[rev-vdW-DF2] the reaction Mo(CH2CHCH2)Cp(CO)2* → Mo(CH2CHCH2)(CO)2* + (Cp)* on Mo(110) precovered with 4.6 O per nm², 1.75 nm² cell (remark: this method missed its lab check on clean surfaces' barriers; the barrier may be too high, as the path starts above the reactants' lowest state; any barrier to entering the layer is left out; DFT didn't follow the whole path): ETS − E(gas-phase reactant) = -2.56 eV
[rev-vdW-DF2] CpRu(CO)2Et* → CpRu(CO)2(CHCH3)* + H* on Ru(0001) with 5.0 C2H5 per nm² preadsorbed, in-plane cell area 1.59 nm² (remark: this method missed its lab check on clean surfaces' barriers; the layer rearranges into a higher form than its reference, and a lower one may exist; the search may have missed a lower arrangement of the layer; any barrier to entering the layer is left out): ETS − E(gas-phase reactant) = -0.54 eV
[RPBE//rev-vdW-DF2] reaction CO* → C* + O* on Si-terminated tetragonal WSi2(112) precovered with 9.6 CO per nm², in-plane cell area 1.24 nm² (remark: the layer has a lower arrangement that the search missed; the surface itself rearranges; the search may have missed a lower arrangement of the layer; may include a further rebuilding of the surface; the layer is metastable): ETS − E(gas-phase reactant) = 1.76 eV, change in apparent activation energy relative to the clean surface, both measured from the gas phase = 1.03 eV
[optB88-vdW//rev-vdW-DF2] the reaction Al(N(CH3)2)2(Cp)* → Al(N(CH3)2)2* + (Cp)* on Al-terminated Ni2Al3(10-11) (remark: the same calculation in rev-vdW-DF2 missed its lab check): ETS − E(gas-phase reactant) = -2.78 eV
[r²SCAN+rVV10//rev-vdW-DF2] the reaction CH3CH2I* → C2H5* + I* on Ir(111) precovered with 1.9 (EtCp) per nm², 1.61 nm² cell (remark: the same calculation in rev-vdW-DF2 missed its lab check on clean surfaces' barriers; any barrier to entering the layer is left out; further bonds break past the saddle): ETS − E(gas-phase reactant) = -0.76 eV
[RPBE//rev-vdW-DF2] reaction Ni(EtCp)2* → Ni(cyclo[C(CHCH3)CHCHCHCH])(EtCp)* + H* on Al/Ni-terminated NiAl(110) precovered with 1.8 CH3CH(CH2)CH3 per nm², in-plane cell area 1.64 nm² (remark: any barrier to entering the layer is left out): ETS − E(gas-phase reactant) = 1.20 eV
[r²SCAN+rVV10//rev-vdW-DF2] decomposition of CH3CH2OH* into CH3CHOH* and H* over Rh(111) with MeCp preadsorbed at 1.9 × 10¹⁴ cm⁻², in-plane cell area 1.57 nm² (remark: the same calculation in rev-vdW-DF2 missed its lab check on clean surfaces' barriers; any barrier to entering the layer is left out; the slab's lower magnetic state isn't used): ETS − E(gas-phase reactant) = -0.10 eV
[rev-vdW-DF2] MoCl4(ads) → MoCl3(ads) + Cl(ads) on MoSi2(112) (tetragonal, Si termination, I precoverage 5.6 nm⁻²), in-plane cell area 1.24 nm² (remark: this method missed its lab check on clean surfaces' barriers; the barrier may be too high, as the path starts above the reactants' lowest state; the saddle has no imaginary mode on a rigid slab; the surface itself rearranges; the layer rearranges into a higher form than its reference, and a lower one may exist; the search may have missed a lower arrangement of the layer): ETS − E(gas-phase reactant) = -0.02 eV, change in apparent activation energy relative to the clean surface, both measured from the gas phase = 2.63 eV